PBEsol on HSE06 geometries predicts that a Co interstitial defect in diamond cubic silicon (Fd-3m) (charge +1, spin 1, about Td symmetry, nucleus: Si with 4 Si at 2.35 to 2.39 Å and 1 Co at 2.43 Å, 2.43 Å from the atom with the most spin, mean of 4 alike) (remark: the isotropic part lacks core polarization) has an isotropic ²⁹Si hyperfine coupling a of -4.07 MHz and an axial ²⁹Si hyperfine coupling b (A∥ = a + 2b) of 2.11 MHz.
r2SCAN on HSE06 geometries predicts that C on Si's site next to Ga on Si's site in alpha-quartz SiO2 (P3221) (charge 0, spin 1/2, about C1 symmetry, nucleus: Si with 4 O at 1.61 to 1.62 Å, 3.52 Å from the atom with the most spin) (remark: the isotropic part lacks core polarization) has an isotropic ²⁹Si hyperfine coupling a of 2.38 MHz and an axial ²⁹Si hyperfine coupling b (A∥ = a + 2b) of -0.46 MHz.
r2SCAN on HSE06 geometries predicts that a pair made of C substituting for N and the O vacancy in Si₂N₂O (disilicon dinitride oxide) (Cmc2₁) (charge +2, spin 1/2, about C1 symmetry, nucleus: Si with 1 O at 1.62 Å, 2 N at 1.72 Å and 1 C at 1.81 Å, 1.81 Å from the atom with the most spin) (remark: the isotropic part lacks core polarization) has an isotropic ²⁹Si hyperfine coupling a of 36.6 MHz and an axial ²⁹Si hyperfine coupling b (A∥ = a + 2b) of -0.97 MHz.
PBEsol on HSE06 geometries gives a C interstitial defect in β-silicon nitride (charge 0, spin 1, about Cs symmetry, nucleus: Si with 4 N at 1.73 to 1.74 Å, 5.25 Å from the atom with the most spin) (remark: the isotropic part lacks core polarization) an isotropic ²⁹Si hyperfine coupling a of -5.31 MHz and an axial ²⁹Si hyperfine coupling b (A∥ = a + 2b) of -0.35 MHz.
HSE06 predicts that a pair made of B substituting for C and B substituting for Si in 4H-silicon carbide (4H polytype, charge -1, spin 1/2, on the hexagonal site of Si and the quasi-cubic site of C, about Cs symmetry, nucleus: Si with 3 C at 1.89 to 1.91 Å and 1 B at 1.94 Å, 1.94 Å from the atom with the most spin) (remark: the isotropic part lacks core polarization) has an isotropic ²⁹Si hyperfine coupling a of 14.2 MHz and an axial ²⁹Si hyperfine coupling b (A∥ = a + 2b) of -0.93 MHz.
r2SCAN on HSE06 geometries gives a vacancy of Si in HfSiO4 (I41/amd) (charge +1, spin 3/2, about Cs symmetry, nucleus: Si with 4 O at 1.63 Å, 3.69 Å from the atom with the most spin) (remark: this charge is never the stable one; a lower, rearranged state exists; the state is in doubt; the ground state is unsure; the isotropic part lacks core polarization) an isotropic ²⁹Si hyperfine coupling a of -8.35 MHz and an axial ²⁹Si hyperfine coupling b (A∥ = a + 2b) of -1.03 MHz.